Computed values

| compound | symmetry | system | method | result |
|---|---|---|---|---|
| HgAsP(11-20) slab | R3m | thickness t = 5.2 Å | PBEsol | electron affinity 4.0 eV |
| BaSr3Zn2 | C2/m | - | PET-OMat-S (machine-learned potential) | G_VRH 7.52 GPa; isotropic Young's modulus in the Voigt–Reuss–Hill (VRH) scheme 19.36 GPa; polycrystalline Poisson's ratio ν (Hill average) 0.288; longitudinal sound speed in the polycrystalline material 2.681 km/s; polycrystalline transverse sound velocity 1.463 km/s; θD from the mean sound velocity 139.9 K |